With RPA, on RPBE's structures, we obtain for the (110) surface of clinopyroxene CaZnGe2O6 in C2/c, no. 15 (sites: 1) a ΔE_H* (RPA) of 1.01 eV.

With DFT (r2SCAN), we obtain for Y3Cu2Ga in P-3m1, no. 164 a cell volume per atom of 21.6 Å³ per atom.

Calculations on Ho2Ir2Si in Immm (elements: metals) with DFT (r2SCAN) yield a minimum site-exchange energy of two unlike atoms of 1.15 eV.

With DFT (r2SCAN), we obtain for FeNi4 in Cmmm (elements: metals) a minimum site-exchange energy of two unlike atoms of 0.37 eV.